DFT results

crystal & space group & case & theory & remark & result \\
\hline
LiZrRhSn & F$\bar{4}$3m & - & WC & - & hole mass (harmonic mean over directions) 0.968 m_e \\
SrCaMgAs$_2$ & Cmc2$_1$ & - & DFT-PBEsol & - & hole mass (harmonic mean over directions) 0.283 m_e; shear modulus (Hill average) 28.91 GPa; Young's modulus (Hill average) 70.89 GPa; highest zone-centre vibration of the computed cell 298.3 cm⁻¹; Poisson's ratio (Hill average) 0.226; longitudinal speed of sound in a polycrystal 4.591 km/s \\
CsCd$_4$P$_2$As & P4/mmm & - & DFT-r2SCAN & - & hole mass (harmonic mean over directions) 0.292 m_e \\
ordered Sc$_{0.25}$Ga$_{0.25}$Al$_{0.5}$N & Cmmm & - & DFT-PBEsol & - & hole mass (harmonic mean over directions) 0.595 m_e; shear modulus (Hill average) 158.8 GPa; Young's modulus (Hill average) 390.3 GPa; Poisson's ratio (Hill average) 0.229; longitudinal speed of sound in a polycrystal 9.516 km/s \\
Cu$_3$VSSe$_3$ & R3m & - & DFT-PBEsol & - & hole mass (harmonic mean over directions) 0.536 m_e; shear modulus (Hill average) 25.04 GPa; Young's modulus (Hill average) 63.04 GPa; elastic constant C11 77.06 GPa; elastic constant C12 25.89 GPa \\
Na$_2$LiTaS$_4$ & P$\bar{4}$2m & - & DFT (LDA) & doubtful & hole mass (harmonic mean over directions) 3.130 m_e \\
KLi2P & Pmmn & - & PBEsol+D3 & doubtful & hole mass (harmonic mean over directions) 0.516 m_e \\
YSc$_2$AlInN$_5$ & Cm & - & DFT-PBEsol & - & hole mass (harmonic mean over directions) 0.643 m_e; shear modulus (Hill average) 110.0 GPa; Young's modulus (Hill average) 276.4 GPa; highest zone-centre vibration of the computed cell 635.7 cm⁻¹; Poisson's ratio (Hill average) 0.257; longitudinal speed of sound in a polycrystal 7.745 km/s \\
Mg$_2$GeO$_4$ & Fddd & - & WC & - & hole mass (harmonic mean over directions) 1.496 m_e \\
CaSb2SnO6 & R3 & - & DFT-PBEsol & doubtful & hole mass (harmonic mean over directions) 8.723 m_e \\
BeZnSi$_2$SbP$_3$ & P1 & - & DFT-r2SCAN & - & hole mass (harmonic mean over directions) 0.259 m_e; shear modulus (Hill average) 58.45 GPa; Young's modulus (Hill average) 142.4 GPa; highest zone-centre vibration of the computed cell 543.6 cm⁻¹; energy of mixing from BeZnSi2P4 and BeZnSi2Sb4 in the I-4 structure 50.21 meV/atom; Poisson's ratio (Hill average) 0.218 \\
ordered CsSbS$_{0.5}$Te$_{1.5}$ & P1 & - & DFT-r2SCAN & - & hole mass (harmonic mean over directions) 1.738 m_e; highest zone-centre vibration of the computed cell 345.9 cm⁻¹ \\
RbAlBr$_5$Cl & P1 & - & DFT-r2SCAN & doubtful & hole mass (harmonic mean over directions) 6.029 m_e \\
CsKBr2 & Fm-3m & - & DFT (LDA) & - & hole mass (harmonic mean over directions) 0.981 m_e; shear modulus (Hill average) 9.38 GPa; Young's modulus (Hill average) 24.68 GPa; elastic constant C11 42.30 GPa; elastic constant C12 12.44 GPa \\
ordered Sc$_{0.8}$In$_{0.2}$N & Immm & - & OFR2 & - & hole mass (harmonic mean over directions) 0.472 m_e \\
Cu2MgI4 & I-42m & - & DFT-HSE06 & - & hole mass (harmonic mean over directions) 0.702 m_e \\
magnesite (MgCO3) & R-3c & +1.5% biaxial strain in the (0001) plane & DFT-PBEsol & - & hole mass (harmonic mean over directions) 3.050 m_e; energy relative to the unstrained cell 3.268 meV/atom; mean in-plane stress, positive in tension 4.059 GPa \\
K2AgOI & P4/mmm & - & TASK & doubtful & hole mass (harmonic mean over directions) 1.621 m_e \\
ordered AgHgPSe$_{1.5}$S$_{2.5}$ & P1 & - & DFT-r2SCAN & - & hole mass (harmonic mean over directions) 0.785 m_e; highest zone-centre vibration of the computed cell 533.6 cm⁻¹; energy of mixing from AgHgPS4 and AgHgPSe4 in the Pc structure -0.069 meV/atom \\
SbAs$_3$N$_4$O$_4$ & P1 & - & DFT-r2SCAN & doubtful & hole mass (harmonic mean over directions) 2.270 m_e \\
ordered BiSBr$_{0.5}$I$_{0.5}$ & Pmm2 & - & DFT (LDA) & doubtful: it relaxed to a cell whose proportions differ from the given one's by over 8% & hole mass (harmonic mean over directions) 0.376 m_e \\
Al$_4$CSO$_3$ & Cmc2$_1$ & - & DFT (LDA) & doubtful & hole mass (harmonic mean over directions) 2.617 m_e \\
ordered ZrRhAs$_{0.25}$P$_{0.75}$ & P$\bar{4}$3m & - & TASK & - & hole mass (harmonic mean over directions) 0.310 m_e \\
HfPt4S10 & C2/m & - & rVV10 & - & hole mass (harmonic mean over directions) 1.051 m_e; shear modulus (Hill average) 24.84 GPa; Young's modulus (Hill average) 62.87 GPa; Poisson's ratio (Hill average) 0.265 \\
BaSnZr$_2$O$_6$ & Imm2 & - & HLE16 & - & hole mass (harmonic mean over directions) 1.540 m_e \\
ZrHfS3Se & P3m1 & - & rVV10 & - & hole mass (harmonic mean over directions) 0.310 m_e; shear modulus (Hill average) 24.26 GPa; Young's modulus (Hill average) 60.12 GPa; elastic constant C11 128.1 GPa; elastic constant C12 26.79 GPa \\
In3Ga2N5 & I-4m2 & - & AK13 & - & hole mass (harmonic mean over directions) 0.252 m_e \\
BaSrCu2S2F2 & P4mm & - & DFT (LDA) & - & hole mass (harmonic mean over directions) 0.851 m_e \\
Tl$_2$Se$_5$ & I4/m & - & PBEsol+D3(BJ) & - & hole mass (harmonic mean over directions) 0.500 m_e \\
ordered Mg$_{0.2}$Zn$_{0.8}$Se & R3m & - & DFT-PBEsol & - & hole mass (harmonic mean over directions) 0.272 m_e; shear modulus (Hill average) 24.33 GPa; Young's modulus (Hill average) 64.38 GPa; elastic constant C11 100.2 GPa; elastic constant C12 43.33 GPa \\
Rb$_2$VCl$_3$F & Immm & - & mBEEF & not the ground state & hole mass (harmonic mean over directions) 2.869 m_e; largest spin moment on one atom 2.699 μB \\
Li3TaS3Te & R3m & - & DFT (LDA) & - & hole mass (harmonic mean over directions) 1.755 m_e; shear modulus (Hill average) 4.87 GPa; Young's modulus (Hill average) 12.70 GPa; elastic constant C11 19.50 GPa; elastic constant C12 6.14 GPa \\